Calculated properties

According to binary-encounter-Bethe (BEB) theory on Hartree-Fock orbitals with an ωB97M-V threshold, gaseous ZnMe(NEtMe) (name: (ethylmethylamido)(methyl)zinc) (remark: not checked against measurements) has a total electron-impact ionization cross section at the peak of 16.4 Å² and an electron energy at the peak of the ionisation cross section of 77 eV. At the HSE06 on r2SCAN geometries level, an In atom (neighbours O at 2.10, 2.14, 2.20 and 2.28 Å; H at 1.81 Å; nearest metal Zn at 2.92 Å; 1.81 Å from the defect) at interstitial H (charge -1; as H on metal; nearest metals In at 1.8 Å, Ga at 1.9 Å, In at 2.8 Å, In at 3.0 Å and In at 3.2 Å) in In-Ga-Zn oxide (amorphous, 3:1:1 metal atomic ratio) (remark: such values missed their lab check, which had only other elements; a learned potential made the glass; usually not the lowest form at this charge) shows a ¹¹⁵In quadrupole coupling C_Q (eQV_zz/h) of -334 MHz and an asymmetry parameter η of the electric field gradient tensor of 0.30.